First-principles data

r2SCAN+rVV10 gives the etch step (*O)Si(CH3)3 + HCl(g) → *OH + SiCl(CH3)3(g) (HCl breaking the last Si-O back bond) on trimethylsilylated α-cristobalite SiO2(101) with 2.4 OSiMe3 and 2.4 OH per nm² (1.63 nm^2 surface supercell) an atomic charge of the reacting O atom at the transition state from Bader analysis of -1.54 e, an atomic charge of the reacting Si atom at the transition state from Bader analysis of 2.91 e, an atomic charge of the reacting Cl atom at the transition state from Bader analysis of -0.71 e and an atomic charge of the reacting H atom at the transition state from Bader analysis of 0.62 e.
r2SCAN+rVV10 gives the reaction O-H* + Hf(MeCp)2Me(OMe) → O-Hf(MeCp)2(OMe)* + CH4 (Hf(MeCp)2Me(OMe) = methoxo(methyl)bis(methylcyclopentadienyl)hafnium) at a full inhibitor layer of acetylacetone (enol) (bound by Hacac + OH* → C5H7O2* + H2O; 3.3 per nm²) on OH-terminated amorphous HfO2 (6.7 OH nm⁻²) (simulation cell cross-section 1.19 nm²) (remark: a spectator ligand has slipped on or left its metal; a surface atom is drawn up, over an unknown barrier; an unconfirmed saddle; one patch of a glass that a learned potential made) an atoms-in-molecules (AIM) charge of the reacting O atom at the transition state of -1.29 e, an atoms-in-molecules (AIM) charge of the reacting H atom at the transition state of 0.46 e, an atoms-in-molecules (AIM) charge of the reacting Hf atom at the transition state of 2.42 e and an atoms-in-molecules (AIM) charge of the reacting C atom at the transition state of -0.48 e.